HfSeTe, neutral Se vacancy in a sheet, +2% in-plane biaxial strain, 36-atom supercell, referenced to the pure elements | DFT (PBE) (remark: doubtful: it includes the strain energy of another functional's geometry) | ΔEf 3.39 eV
fluorite-type CoSi2 (Fm-3m), neutral Co-on-Si antisite, 48-atom cell, Si-rich | AM05 (remark: doubtful: it includes the strain energy of another functional's geometry) | ΔEf 3.19 eV
MgLaGa (P31m), neutral Mg-on-La antisite, 27-atom cell, from the pure elements | r2SCAN meta-GGA | ΔEf 1.35 eV
ZrSiTe (P4/nmm), neutral B interstitial, 24-atom cell, from the pure elements | DFT (PBE) (remark: doubtful: it includes the strain energy of another functional's geometry) | ΔEf 2.33 eV
Hf3Si3N8 (R3), neutral Si vacancy, 28 atoms per supercell, pure elements as reference | PET-OMat-S (machine-learned potential) | ΔEf 7.49 eV
ZrTiN2 (R-3m), neutral Ti antisite on the Zr site, 28 atoms per supercell, pure elements as reference | PET-OMAD-S (machine-learned potential) | ΔEf 0.10 eV
Fe (iron) (Fm-3m), neutral H interstitial, 27 atoms per supercell, pure elements as reference | DFT (PBEsol) (remark: doubtful) | ΔEf -0.10 eV
NbW (Cmmm), neutral Nb vacancy, 32-atom simulation cell, W-rich chemical potentials | DFT (PBE) | ΔEf 3.54 eV
CuAlSnO4 (Imma), neutral native Cu interstitial, 28 atoms per supercell, pure elements as reference | DFT (PBE) | ΔEf 2.12 eV
NbMoReS6, neutral S vacancy (next to 2 Mo and 1 Nb) in a sheet, 27-atom cell, from the pure elements | r²SCAN+D3(BJ) | ΔEf 3.08 eV
MgZn2O3 (P3m1), neutral O vacancy (site 5 of 6), 36-atom cell, from the pure elements | revPBE (remark: doubtful: it includes the strain energy of another functional's geometry) | ΔEf 3.19 eV
Hf2GeSiO8 (I-4), neutral Hf vacancy (site 1 of 2), 24 atoms per supercell, pure elements as reference | DFT (PBEsol) (remark: doubtful: it includes the strain energy of another functional's geometry) | ΔEf 16.84 eV
Pb2TiSnO6 (Amm2), neutral O vacancy (site 5 of 5), 30 atoms per supercell, pure elements as reference | DFT (PBEsol) | ΔEf 2.78 eV
Zr4Ru2N (Fd-3m), neutral O interstitial, 28-atom cell, from the pure elements | LAK (remark: doubtful: it includes the strain energy of another functional's geometry) | ΔEf -4.91 eV
CdCl2-type cadmium bromide (R-3m), neutral native Br interstitial, 36-atom simulation cell, Br-rich chemical potentials | r²SCAN+D3(BJ) (remark: doubtful: it includes the strain energy of another functional's geometry) | ΔEf 1.68 eV
PbZnS2 (P63mc), neutral Pb-on-S antisite (4-fold site), 32-atom cell, from the pure elements | SevenNet-0 (machine-learned potential) (remark: doubtful: it includes the strain energy of another functional's geometry) | ΔEf 2.37 eV
TiTaCN (R3m), neutral N vacancy, 28-atom cell, from the pure elements | DFT (PBEsol) | ΔEf 2.18 eV
Hf2ZrS3Se3, neutral Zr antisite on the Hf site (next to 5 S and 1 Se) in a sheet, 27 atoms per supercell, pure elements as reference | DFT (PBE) (remark: doubtful: it includes the strain energy of another functional's geometry) | ΔEf 0.18 eV
HfTi2N3 (I4/mmm), neutral Hf antisite on the Ti site, 30 atoms per supercell, pure elements as reference | PET-OMat-S (machine-learned potential) | ΔEf -0.03 eV
In2GaSbAs2 (P3m1), neutral As antisite on the Sb site, 24 atoms per supercell, pure elements as reference | PBE+D3(BJ) (remark: doubtful) | ΔEf -0.17 eV
Sc3InAl2N6 (P4mm), neutral native N interstitial, 48 atoms per supercell, pure elements as reference | r2SCAN meta-GGA | ΔEf 6.30 eV
anatase-type zirconia (I41/amd), neutral Zr vacancy, 30-atom simulation cell, Zr-rich chemical potentials | PET-OMat-S (machine-learned potential) | ΔEf 17.24 eV
TaNb2BiO10 (Amm2), neutral O vacancy (site 2 of 6), 28 atoms per supercell, pure elements as reference | DFT (PBEsol) (remark: doubtful: it includes the strain energy of another functional's geometry) | ΔEf -0.72 eV
WSeS (P-6m2), neutral Se-on-W antisite (next to 6 Se), 24-atom cell, from the pure elements | DFT-LDA (remark: doubtful: it includes the strain energy of another functional's geometry) | ΔEf 5.20 eV